Cu substituting for Si in 3C-CSi (3C phase, defect charge +1, total spin 1, near-C3v symmetry) was studied in DD-PBE0 on HSE06 geometries, where its N↑ − N↓ summed over all C atoms equals 1.48 electrons, its N↑ − N↓ summed over all Cu atoms equals 0.41 electrons and its N↑ − N↓ summed over all Si atoms equals 0.11 electrons.